First-principles data

| formula | space group | case | method | remark | result | lab value |
|---|---|---|---|---|---|---|
| In2AlPAs2 | Cm, no. 8 | (010) face, 4.2 Å film | DFT-r2SCAN | - | ionization potential 5.63 eV | - |
| wurtzite magnesium selenide | P63mc, no. 186 | (11-20) face, 6.3 Å film | DFT-PBEsol | - | electron affinity χ 3.31 eV | - |
| indium monoarsenide (InAs) | - | (110)-oriented film, about 9 Å thick, with P for the outermost As | DFT-PBE | - | ionization potential 5.10 eV | - |
| Ge3Si3N8 | Pm, no. 6 | S_N center (site 7 of 8), 1 in 16 | MACE-MPA-0+D3(BJ) (machine-learned potential) | - | substitution energy E_sub 2.32 eV | - |
| trisodium antimonate (Na3SbO4) | P2/c, no. 13 | N_O center (5-fold site), 12.5% N | DFT-PBE | - | net spin magnetisation per cell 1 μ_B; largest atomic spin magnetic moment 0.557 μ_B | - |
| TaWN2 | P3m1, no. 156 | (11-20) face, 9.1 Å film | DFT-r2SCAN | doubtful: it includes the strain energy of another functional's geometry | surface energy γ 1.09 J/m2 | - |
| Cu2Sb-type MnAlGe | P4/nmm | (100) surface, 9.7 Å film | DFT-PBE | - | work function φ 4.59 eV | - |
| cubic Ag2O | Pn-3m | (111) surface, 10.9 Å film | DFT-PBEsol | - | calculated minimum direct band gap 0.390 eV | bulk Ag2O (Pn-3m): band gap 1.2 eV |
| In5NAs4 | R3m | (11-20) surface, 4.2 Å film | DFT-PBE | - | surface energy γ 0.26 J/m2 | - |
| TiNbAlC | P-6m2 | - | DFT-PBEsol | - | formation enthalpy -0.71 eV atom⁻¹ | - |
| wurtzite zinc telluride | - | (10-10) face, 11.1 Å film | DFT-PBEsol | - | ionization potential 5.16 eV | ZnTe (phase not stated): ionisation energy 5.76 eV (photothreshold) |
| Sn2Si3Ge5 | Cm | - | rev-vdW-DF2 | - | calculated HOMO-LUMO gap 0.078 eV | - |